Simulation summary

compound, space group, system, functional, remark, electron band mass [m₀]
rhombohedral MoAsF, R3m, -, DFT-LDA, -, 0.84
orthorhombic TiHfSrBaO6, Pmm2, -, r²SCAN, -, 0.71
trigonal SnRbCsF6, P3m1, -, GGA-PBEsol, -, 0.65
tetragonal Cd2Y2KCsN4, I-42m, -, PW91, doubtful: the gap is so narrow that the bands may be inverted, 0.24
monoclinic ordered BeBr0.5Cl1.5, Cm, -, PBE+D3(BJ), -, 0.47
epsilon-molybdic oxide, -, "free-standing 2D crystal, 1 layer", SCAN, -, 0.60
trigonal SnGeSi4, P3m1, -, GGA-PBE, doubtful: the gap is so narrow that the bands may be inverted, 0.24
monoclinic Al2GaIn5P6As2, Cm, -, GGA-PBE, -, 0.06
triclinic SnGeSi2O8, P1, -, GGA-PBEsol, -, 0.62
rhombohedral HfSiC2, R3m, -, GGA-PBE, doubtful, 0.47
cubic ordered Al0.25Ga0.75F3, Im-3m, -, GGA-PBEsol, -, 0.44
monoclinic MoWS2Se2, Cm, "free-standing 2D crystal, 5 layers", r2SCAN+D3(BJ), doubtful, 0.50